First-principles data

TM run on manganese monoxide (MnO) (P63mc), same cell size and shape as CdO finished: largest spin moment on one atom = 4.500 μB [experimental value: unstrained MnO (phase not stated): ordered moment = 4.58 μB (for Mn, type-II antiferromagnetic phase)]
r²SCAN+SOC run on hexagonal strontium nickelate (P63/mmc), +1.6% (11-20) biaxial strain finished: energy relative to the unstrained cell = 4.625 meV/atom, mean in-plane stress, positive in tension = 3.803 GPa
EAM (force field) run on Ag1 Cu1 Ni6 (C2/m) (remark: without LO-TO splitting) finished: highest zone-center phonon = 282 cm-1
SevenNet-l3i5 (machine-learned potential) run on Ag7 O12 Pr1 (Im-3) finished: formation energy = -0.3 eV/atom